NiPtPdSi$_{3}$ (No. 160) by r2SCAN+rVV10 -> mean density of states in a window of roughly ±0.2 eV centred on E$_{F}$ 0.328 states/eV per atom
Au$_{2}$RhSc (No. 123), -3% uniaxial strain along [110] by MS2 -> mean density of states in a window of roughly ±0.2 eV centred on E$_{F}$ 0.118 states/eV per atom, σ (uniaxial, tension positive) -7.286 GPa
CaPdCu4 (F-43m) by PBEsol -> mean density of states in a window of roughly ±0.2 eV centred on E$_{F}$ 0.259 states/eV per atom, Voigt–Reuss–Hill shear modulus 49.53 GPa, polycrystalline Young's modulus (Hill) 130.4 GPa, second-order elastic constant C$_{11}$ 176.2 GPa, second-order elastic constant C$_{12}$ 89.33 GPa, second-order elastic constant C$_{44}$ 54.04 GPa
SrMg2InSn (I4mm), +3.6% shear strain between [110] and [001] by optB88-vdW -> mean density of states in a window of roughly ±0.2 eV centred on E$_{F}$ 0.267 states/eV per atom, strain energy 3.242 meV/atom, shear stress τ 1.008 GPa
rock-salt ScSe (No. 225), +1.5% biaxial strain in the (110) plane by r2SCAN-L -> mean density of states in a window of roughly ±0.2 eV centred on E$_{F}$ 0.661 states/eV per atom, Fermi-surface average of v$_{F}$ 6.041 10⁵ m/s, strain energy 4.145 meV/atom, average in-plane stress (tensile positive) 2.208 GPa
NiPSe$_{3}$ (No. 12), +3.6% biaxial strain in the (001) plane, other dimensions held by optB86b-vdW (remark: not the ground state) -> mean density of states in a window of roughly ±0.2 eV centred on E$_{F}$ 0.532 states/eV per atom, spin polarisation in the vicinity of the Fermi level 12.05 %, largest on-site spin moment 1.046 μ_B
MnSr$_{2}$O$_{3}$ (No. 71), on the lattice of Sr2CuO3 by HSE06 -> mean density of states in a window of roughly ±0.2 eV centred on E$_{F}$ 0.078 states/eV per atom, spin polarisation in the vicinity of the Fermi level -3.27 %, largest on-site spin moment 3.444 μ_B
Sn$_{2}$Rh (No. 225), on the lattice of PtSn2 by LDA -> mean density of states in a window of roughly ±0.2 eV centred on E$_{F}$ 0.448 states/eV per atom, Fermi-surface average of v$_{F}$ 7.620 10⁵ m/s
Ag$_{2}$SbTe (No. 187) by LDA (VWN) -> mean density of states in a window of roughly ±0.2 eV centred on E$_{F}$ 0.508 states/eV per atom
YLa$_{2}$Mg (No. 99), +1.6% biaxial strain in the (001) plane, other dimensions held by HSE06 -> mean density of states in a window of roughly ±0.2 eV centred on E$_{F}$ 1.037 states/eV per atom, Fermi-surface average of v$_{F}$ 2.969 10⁵ m/s, strain energy 3.658 meV/atom, average in-plane stress (tensile positive) 1.076 GPa
InAu$_{5}$ (No. 12) by mBEEF -> mean density of states in a window of roughly ±0.2 eV centred on E$_{F}$ 0.291 states/eV per atom
CoPtSi (No. 216) by TM -> mean density of states in a window of roughly ±0.2 eV centred on E$_{F}$ 0.461 states/eV per atom, Fermi-surface average of v$_{F}$ 6.247 10⁵ m/s
HfNb2Al (P4/mmm), on the lattice of TaNb2Al by WC -> mean density of states in a window of roughly ±0.2 eV centred on E$_{F}$ 0.895 states/eV per atom, Fermi-surface average of v$_{F}$ 3.262 10⁵ m/s
CoMn$_{2}$Ge (No. 216), +1.5% uniaxial strain along [001] by PBEsol (remark: doubtful) -> mean density of states in a window of roughly ±0.2 eV centred on E$_{F}$ 0.822 states/eV per atom, Fermi-surface average of v$_{F}$ 1.243 10⁵ m/s, spin polarisation in the vicinity of the Fermi level 96.90 %, largest on-site spin moment 2.640 μ_B, strain energy 0.813 meV/atom, σ (uniaxial, tension positive) 1.657 GPa
V$_{2}$HfTaN$_{4}$ (No. 25), on the lattice of TaNbV2N4 by r2SCAN -> mean density of states in a window of roughly ±0.2 eV centred on E$_{F}$ 0.510 states/eV per atom
Al$_{3}$AgPtRu (No. 38) by HISS+SOC -> mean density of states in a window of roughly ±0.2 eV centred on E$_{F}$ 0.348 states/eV per atom